Compound & Symmetry & Theory & Remark & Largest local d moment surviving at long times in the paramagnet [μB] & Largest instantaneous d-shell magnetic moment [μB] \\
\hline
manganese gallium sulfide (MnGa$_{2}$S$_{4}$) & No. 164 & PBEsol+DMFT & not the ground state & 4.526 & 4.568 \\